Computed values

A (110) slab of tetragonal Nb2MoZn in P4/mmm (thickness t = 6.9 Å) was studied in TASK, where its density of states within about 0.2 eV of the Fermi level equals 0.783 states/eV per atom.
Within WC, a (100) slab of orthorhombic La3Cu in Pnma (thickness t = 7.0 Å) is found to have a density of states within about 0.2 eV of the Fermi level of 1.366 states/eV per atom.
Within MGGAC, trigonal Ga3BN2P2 in P3m1 is found to have a density of states within about 0.2 eV of the Fermi level of 0.037 states/eV per atom.
A (001) slab of cubic BaNiSn in P213 (thickness t = 10.3 Å) was studied in MGGAC, where its density of states within about 0.2 eV of the Fermi level equals 0.529 states/eV per atom.
The (100) surface of Ti2Nb5Mo in I4/mmm (6.8 Å film) was studied in r2SCAN, where its density of states within about 0.2 eV of the Fermi level equals 1.228 states/eV per atom.
Within PBEsol, the (10-10) surface of SrPt2CuSi2 in P-3m1 (14.4 Å film) is found to have a density of states within about 0.2 eV of the Fermi level of 0.473 states/eV per atom.
Within PBEsol, a (100) slab of tetragonal SrIrPdGa2 in P4/nmm (thickness t = 6.5 Å) (remark: doubtful) is found to have a density of states within about 0.2 eV of the Fermi level of 0.616 states/eV per atom.
Within PBEsol, a (001) slab of orthorhombic NiHfAs2 in Pnma (thickness t = 6.5 Å) is found to have a density of states within about 0.2 eV of the Fermi level of 0.571 states/eV per atom.
Within rMS-RPBEl, the (010) surface of SrPt2SnAs in P21/m (6.7 Å film) is found to have a density of states within about 0.2 eV of the Fermi level of 0.584 states/eV per atom.
A (010) slab of orthorhombic RuRhPtAl3 in Amm2 (thickness t = 6.2 Å) was studied in r2SCAN+SOC, where its density of states within about 0.2 eV of the Fermi level equals 0.446 states/eV per atom.
Within optB88-vdW, a (101) slab of tetragonal Sc5Pt4Zn in P4/mmm (thickness t = 13.0 Å) is found to have a density of states within about 0.2 eV of the Fermi level of 0.711 states/eV per atom.
rhombohedral RuRh2Pd in R-3m was studied in r2SCAN, where its density of states within about 0.2 eV of the Fermi level equals 0.979 states/eV per atom and its mean Fermi velocity equals 5.232 10⁵ m/s.
Within SOGGA, a (100)-cut slab of Hf4TiC5 (~7 Å slab cut parallel to {310} of the cubic parent structure, with B occupying the outermost C sites) is found to have a density of states within about 0.2 eV of the Fermi level of 0.243 states/eV per atom.
Within HSE06, a (11-20) slab of rhombohedral TiCuAl2 in R-3m (thickness t = 4.2 Å) is found to have a density of states within about 0.2 eV of the Fermi level of 0.487 states/eV per atom.
Within r2SCAN, a (111) film of Cu2P (about 12 Å thick, with Au for the outermost Cu) is found to have a density of states within about 0.2 eV of the Fermi level of 0.438 states/eV per atom.
Within r2SCAN, a (110)-cut slab of La3RhAu (thickness ≈ 12 Å, indices referred to the ordered cell) is found to have a density of states within about 0.2 eV of the Fermi level of 1.011 states/eV per atom.
A (100) slab of tetragonal TiTaNb in I4mm (thickness t = 8.2 Å) was studied in r2SCAN, where its density of states within about 0.2 eV of the Fermi level equals 1.151 states/eV per atom.
tetragonal Ba2Bi in I4/mmm was studied in WC, where its density of states within about 0.2 eV of the Fermi level equals 0.511 states/eV per atom.
Within PBEsol, a (11-20) slab of rhombohedral BaPd2Au in R-3m (thickness t = 11.6 Å) is found to have a density of states within about 0.2 eV of the Fermi level of 0.401 states/eV per atom.
A (110)-cut slab of TiRu2Ni3Al4 (thickness: approx. 8 Å) was studied in MS-PBEl, where its density of states within about 0.2 eV of the Fermi level equals 0.557 states/eV per atom.
BaPd2Ga in P63/mmc was studied in HSE06, where its density of states within about 0.2 eV of the Fermi level equals 0.411 states/eV per atom.
Within r2SCAN+SOC, a (110) slab of tetragonal CaLaZn in I4mm (thickness t = 5.1 Å) is found to have a density of states within about 0.2 eV of the Fermi level of 1.257 states/eV per atom.
Within PBEsol, a (101) slab of tetragonal CaLa4Zn5 in P4/mmm (thickness t = 10.8 Å) (remark: doubtful) is found to have a density of states within about 0.2 eV of the Fermi level of 1.018 states/eV per atom.
A (100) slab of tetragonal Y4CS3 in I4/mmm (thickness t = 5.4 Å) was studied in HSE06, where its density of states within about 0.2 eV of the Fermi level equals 0.329 states/eV per atom.
A (110) slab of tetragonal CrIr in P4/mmm (thickness t = 5.6 Å) was studied in TASK (remark: doubtful: the cells may be in different spin or electronic states, so their differences needn't come from the stated change), where its density of states within about 0.2 eV of the Fermi level equals 0.910 states/eV per atom.
The (10-10) surface of UCoSn in P-62m (12.0 Å film) was studied in r2SCAN (remark: doubtful), where its density of states within about 0.2 eV of the Fermi level equals 0.658 states/eV per atom, its spin polarisation near the Fermi level equals 71.32 % and its largest spin moment on one atom equals 2.735 μB.
Within HSE06, a (11-20) slab of trigonal Ta2C in P-31m (thickness t = 10.7 Å) is found to have a density of states within about 0.2 eV of the Fermi level of 0.475 states/eV per atom.
Within HSE06, a (100) slab of tetragonal W3Si4 in I4/mmm (thickness t = 4.8 Å) is found to have a density of states within about 0.2 eV of the Fermi level of 0.474 states/eV per atom.
A (001) slab of tetragonal Ga2Al in P4/mmm (thickness t = 18.4 Å) was studied in PBEsol+SOC, where its density of states within about 0.2 eV of the Fermi level equals 0.354 states/eV per atom.
Within LDA, a (100) slab of tetragonal Cd4FeOSe4 in I-4 (thickness t = 4.5 Å) is found to have a density of states within about 0.2 eV of the Fermi level of 0.134 states/eV per atom, a spin polarisation near the Fermi level of -29.14 % and a largest spin moment on one atom of 3.562 μB.
Within PBEsol, a (11-20) slab of trigonal AuAg4In in P3m1 (thickness t = 5.9 Å) (remark: doubtful) is found to have a density of states within about 0.2 eV of the Fermi level of 0.342 states/eV per atom.
Within HISS, a (11-20) slab of rhombohedral GeSi3C in R-3m (thickness t = 7.2 Å) is found to have a density of states within about 0.2 eV of the Fermi level of 0.143 states/eV per atom.